Calculations on Ba$_2$SrMg$_2$As$_4$ (C2/m) with PET-OMAD-S (machine-learned potential) yield a cell volume per atom of 27.7 Å³/atom.